Computed values

Ba2NiTaO6 (#166), element: Ni by PBEsol+U+V -> mean U_LR 8.97 eV, average metal–ligand intersite Hubbard V from linear response 1.16 eV, d-orbital contribution to the valence band maximum from PBEsol+U+V 2 %
Na3Li4Cu2Cl11 (#2), element: Cu by PBEsol+U+V -> mean U_LR 7.90 eV, average metal–ligand intersite Hubbard V from linear response 0.25 eV, d-orbital contribution to the valence band maximum from PBEsol+U+V 1 %